Calculated properties

When cubic Mo4GaSe8 ((111) biaxial strain, ε = +0.5%) is calculated with DFT (PBEsol) (remark: doubtful: the cells may differ in a second way, such as a distortion that only some of them made, so their differences needn't come from the stated change), the total magnetic moment per atom is 0.07 μ_B/atom.

We ran DFT (PBE) on ZrWMnOs (I-4m2) and found that its total magnetic moment per atom is 0.00 μ_B/atom.